Simulation summary

formula	system	functional	remark	result
bulk SiGe (F-43m) in which 3.12% of the germanium sites are occupied by gallium (impurity density 7.3×10²⁰ cm⁻³)	ordered alloy, periodic array of neutral dopants, at the undoped r2SCAN lattice, no spin-orbit coupling	LAK on r2SCAN geometries	not checked against measurements	undoped-host L-valley offset EL − Ec 0.451 eV; Δ(EL − Ec) of the L conduction valley on doping 0.012 eV
GaAs (F-43m) with a substitutional germanium concentration of 1.4×10²¹ cm⁻³ (6.25% of the gallium sublattice)	periodic array of neutral dopants, at the undoped r2SCAN lattice, no spin-orbit coupling	LAK on r2SCAN geometries	not checked against measurements	undoped-host L-valley offset EL − Ec 0.276 eV; Δ(EL − Ec) of the L conduction valley on doping 0.124 eV
bulk SiGe (F-43m) in which 0.926% of the silicon sites are occupied by aluminum (impurity density 2.2×10²⁰ cm⁻³)	ordered alloy, periodic array of neutral dopants, at the undoped r2SCAN lattice, no spin-orbit coupling	TASK on r2SCAN geometries	not checked against measurements	undoped-host L-valley offset EL − Ec 0.541 eV; Δ(EL − Ec) of the L conduction valley on doping 0.004 eV
SiGe (F-43m) with C on 6.25% of the Si sites (1.5×10²¹ cm⁻³)	ordered alloy, periodic array of neutral dopants, at the undoped r2SCAN lattice, no spin-orbit coupling	TASK on r2SCAN geometries	not checked against measurements	undoped-host L-valley offset EL − Ec 0.541 eV
GaAs (F-43m) with Cd on 3.7% of the Ga sites (8.1×10²⁰ cm⁻³)	periodic array of neutral dopants, at the undoped r2SCAN lattice, no spin-orbit coupling	TASK on r2SCAN geometries	not checked against measurements	undoped-host L-valley offset EL − Ec 0.337 eV; Δ(EL − Ec) of the L conduction valley on doping 0.018 eV
SiGe (F-43m) with N on 0.926% of the Si sites (2.2×10²⁰ cm⁻³)	ordered alloy, periodic array of neutral dopants, at the undoped r2SCAN lattice, no spin-orbit coupling	LAK on r2SCAN geometries	not checked against measurements	undoped-host L-valley offset EL − Ec 0.451 eV
SiGe (F-43m) with a substitutional boron concentration of 1.5×10²¹ cm⁻³ (6.25% of the germanium sublattice)	ordered alloy, periodic array of neutral dopants, at the undoped r2SCAN lattice, no spin-orbit coupling	LAK on r2SCAN geometries	not checked against measurements	undoped-host L-valley offset EL − Ec 0.450 eV; Δ(EL − Ec) of the L conduction valley on doping -0.021 eV
GaAs (F-43m) with Ge on 3.12% of the As sites (6.9×10²⁰ cm⁻³)	periodic array of neutral dopants, at the undoped r2SCAN lattice, no spin-orbit coupling	r²SCAN	not checked against measurements	undoped-host L-valley offset EL − Ec 0.409 eV; Δ(EL − Ec) of the L conduction valley on doping -0.014 eV
bulk GaAs (F-43m) in which 3.12% of the gallium sites are occupied by cadmium (impurity density 6.9×10²⁰ cm⁻³)	periodic array of neutral dopants, at the undoped r2SCAN lattice, no spin-orbit coupling	r²SCAN	not checked against measurements	undoped-host L-valley offset EL − Ec 0.409 eV; Δ(EL − Ec) of the L conduction valley on doping 0.013 eV
GaAs (F-43m) with a substitutional zinc concentration of 1.4×10²¹ cm⁻³ (6.25% of the gallium sublattice)	periodic array of neutral dopants, at the undoped r2SCAN lattice, no spin-orbit coupling	HSE06 on r2SCAN geometries	not checked against measurements	undoped-host L-valley offset EL − Ec 0.414 eV; Δ(EL − Ec) of the L conduction valley on doping -0.007 eV
SiGe (F-43m) with N on 6.25% of the Ge sites (1.5×10²¹ cm⁻³)	ordered alloy, periodic array of neutral dopants, at the undoped r2SCAN lattice, site symmetry 3m, no spin-orbit coupling	r²SCAN	not checked against measurements; another form is close in energy, and other methods may prefer it	undoped-host L-valley offset EL − Ec 0.421 eV
bulk GaAs (F-43m) in which 3.7% of the arsenic sites are occupied by germanium (impurity density 8.1×10²⁰ cm⁻³)	periodic array of neutral dopants, at the undoped r2SCAN lattice, no spin-orbit coupling	TASK on r2SCAN geometries	not checked against measurements	undoped-host L-valley offset EL − Ec 0.337 eV; Δ(EL − Ec) of the L conduction valley on doping -0.011 eV
SiGe (F-43m) with Al on 3.12% of the Ge sites (7.3×10²⁰ cm⁻³)	ordered alloy, periodic array of neutral dopants, at the undoped r2SCAN lattice, no spin-orbit coupling	TASK on r2SCAN geometries	not checked against measurements	undoped-host L-valley offset EL − Ec 0.541 eV; Δ(EL − Ec) of the L conduction valley on doping 0.028 eV
bulk SiGe (F-43m) in which 3.12% of the germanium sites are occupied by thallium (impurity density 7.3×10²⁰ cm⁻³)	ordered alloy, periodic array of neutral dopants, at the undoped r2SCAN lattice, no spin-orbit coupling	r²SCAN	not checked against measurements	undoped-host L-valley offset EL − Ec 0.421 eV; Δ(EL − Ec) of the L conduction valley on doping 0.009 eV
SiGe (F-43m) with N on 6.25% of the Si sites (1.5×10²¹ cm⁻³)	ordered alloy, periodic array of neutral dopants, at the undoped r2SCAN lattice, no spin-orbit coupling	HSE06 on r2SCAN geometries	not checked against measurements; its carriers are neither clearly free nor bound	undoped-host L-valley offset EL − Ec 0.426 eV
bulk SiGe (F-43m) in which 1.56% of the germanium sites are occupied by tin (impurity density 3.7×10²⁰ cm⁻³)	ordered alloy, periodic array of neutral dopants, at the undoped r2SCAN lattice, no spin-orbit coupling	r²SCAN	not checked against measurements	undoped-host L-valley offset EL − Ec 0.421 eV; Δ(EL − Ec) of the L conduction valley on doping -0.001 eV